{"compound": "a single Cu adatom on two layers of pseudomorphic Rh on Cu(111)", "method": "GGA-PBEsol", "remark": "the same calculation in r2SCAN+rVV10 missed its lab check on metal adatoms; the adatom is partly embedded, or the surface buckles under it; probably depends on the cell's size; the added element's arrangement is assumed", "E_ads (vs. isolated atom, negative = bound) [eV]": -4.048}
{"compound": "single Cu atom adsorbed on a pseudomorphic Re bilayer on Ru(0001)", "method": "RPBE", "remark": "the same calculation in r2SCAN+rVV10 missed its lab check on metal adatoms; the added element's arrangement is assumed", "E_ads (vs. isolated atom, negative = bound) [eV]": -2.900}